First-principles data

the (010) Si₃Ge₂Sn surface in Imm2 (4.0 Å film, hydrogen-capped) was studied in HSE06@PBE, where its calculated Eg^dir equals 2.249 eV.

A neutral gallium antisite on the aluminum site (site 3 of 3) in Al₃Ga₂InN₆ in P3m1 (36-atom cell) was studied in PBEsol, where its calculated largest Eg near the Fermi energy equals 1.191 eV and its calculated gap between the highest occupied and lowest unoccupied levels equals 1.191 eV.

Within PBEsol+D3(BJ), the (010) ordered CdS₀.₅Se₀.₅ surface in Pmc2₁ (7.3 Å film) is found to have an ionisation energy of 5.66 eV.

LaYAl2O6 in R32 was studied in LDA (remark: doubtful: the cell and its end members may not have kept one structure), where its ΔE_mix vs. R3̄c LaAlO₃ and R3̄c YAlO₃ equals 20.53 meV/atom.

The (0001) surface of hexagonal diamond Si in P63/mmc (19.1 Å film, hydrogen-capped) was studied in SevenNet-0 (machine-learned potential), where its E_surf with the bulk solid and H₂ molecules as reference states equals -0.062 J m⁻².

Within LDA, the (112̄0) Li₃Sb surface in P6₃/mmc (6.8 Å film) is found to have an ionisation energy of 4.39 eV. Experiment gives Li3Sb (α, Na3As type, P63/mmc) an ionisation energy of 3.9 eV (photoemissive threshold).

ordered Ge₀.₇₅Si₀.₂₅ in P3m1 was studied in PBEsol, where its calculated gap between the highest occupied and lowest unoccupied levels equals 0.095 eV.

Selenium substituting for phosphorus (next to 6 Al) in Al₂ScP₃ in P6̄m2 (1 in 12) was studied in MS2 (remark: doubtful: the average over energy may be far from the value at the Fermi level itself, and can even change the other way), where its D(E) averaged from about 0.4 eV below to about 0.4 eV above EF equals 0.176 states/eV per atom.

Within HSE06, the (100) ordered Sn₀.₅Si₀.₅O₂ surface in I4̄ (8.0 Å film) is found to have a calculated electronic band gap of 4.74 eV.

A 2D form of ordered FeS₀.₅Se₀.₅ in P2₁/m (2 layers) was studied in r²SCAN+rVV10 (remark: doubtful), where its work function equals 4.76 eV.

A neutral Ge-on-Si antisite in GeSiO4 in P21/c (36-atom cell) was studied in PBE, where its calculated largest Eg near the Fermi energy equals 2.585 eV and its calculated gap between the highest occupied and lowest unoccupied levels equals 2.585 eV.

WAs2 in C2/m was studied in PBE, where its D(E) averaged from about 0.2 eV below to about 0.2 eV above EF equals 0.409 states/eV per atom.

CoCuAl in F-43m was studied in PET-OMat-S (machine-learned potential), where its average volume per atom equals 14.1 Å^3/atom.

A neutral zirconium monovacancy (site 1 of 2) in ordered Hf₀.₂₅Zr₀.₇₅O₂ in I4̄2m (24-atom cell) was studied in PBEsol, where its average outward movement of the atoms coordinating the defect site equals 0.222 Å and its largest displacement of a host atom equals 0.295 Å.

A neutral sulfur monovacancy in a sheet of WS₂ (36-atom cell) was studied in PBE, where its ionisation energy equals 5.67 eV.

the (001) NbTaSc₂O₈ surface in Immm (10.3 Å film) was studied in PBEsol, where its calculated electronic band gap equals 2.05 eV.

In₃Cu₃VTi in P4mm was studied in SCAN, where its D(E) averaged from about 0.4 eV below to about 0.4 eV above EF equals 0.670 states/eV per atom.

AuLaO₂ in R3̄m was studied in SevenNet-0 (machine-learned potential), where its average volume per atom equals 19.7 Å^3/atom.

Within PBE, tungsten substituting for niobium in Nb₂TaC₃ in P3̄m1 (1 in 8) is found to have a lattice parameter along the a axis of 3.160 Å, a unit-cell parameter c of 7.740 Å, a mean dopant-site bond length (CN = 6) of 2.216 Å and a relative variation of the volume per atom of -0.632 %.

LiCuHf2Se5 in Cmcm was studied in MACE-MPA-0+D3(BJ) (machine-learned potential), where its bulk modulus equals 47 GPa.

Within PBEsol, the (110) PdCoFe₂ surface in P4/mmm (3.8 Å film) is found to have a surface energy γ of 2.30 J m⁻².

A neutral titanium monovacancy in NbTiSi₄ in Amm2 (30-atom cell) was studied in PBE, where its average outward movement of the atoms coordinating the defect site equals -0.105 Å and its largest displacement of a host atom equals 0.178 Å.

Within PBEsol, the (010) surface of delta-CsPbI3 in Pnma (7.1 Å film) is found to have a calculated electronic band gap of 2.49 eV.

Within r²SCAN+D3(BJ)-ATM, lithium substituting for zinc (site 2 of 2) in Al₃InZn₂O₈ in Cm (1 in 4) is found to have a net spin magnetisation per cell of 1 Bohr magnetons and a maximum atom-resolved spin moment of 0.176 Bohr magnetons.

Within PBEsol, chlorine substituting for nitrogen (next to 6 Ti) in Ti₂HfN₃ in P3̄m1 (1 in 12) is found to have a substitution energy of 3.37 eV.

Within HSE06, SnGe4Si in Imm2 is found to have a calculated electronic band gap of 0.63 eV.

GeSiP2 in Cm was studied in MACE-MPA-0+D3(BJ) (machine-learned potential), where its lowest zone-center optical phonon frequency (negative if imaginary) equals 66.02 cm⁻¹.

the (110) Ni₂FeBe surface in P4/mmm (7.2 Å film) was studied in PBEsol, where its net magnetization equals 0.80 μB/atom.

Within LDA, RbC₈ in P6/mmm is found to have an elastic stiffness constant C33 of 46.32 GPa, an elastic stiffness constant C44 of 5.09 GPa and a Poisson's ratio νH in the Hill approximation of 0.222.

In2Al3P2As3 in Cm was studied in HSE06@PBE, where its calculated largest Eg near the Fermi energy equals 1.540 eV and its calculated gap between the highest occupied and lowest unoccupied levels equals 1.540 eV.

Within r2SCAN, AlGaInAsSb₂ in C222 is found to have an average distance d_avg from Ga to the 6 nearest atoms of 2.932 Å.

Within PBE, AlScO₃ in R3c is found to have an E_form of -3.21 eV per atom.